formula & space group & method & volume [Å^3/atom] \\
\hline
In4SbBi3 & Pmma & WC & 29 \\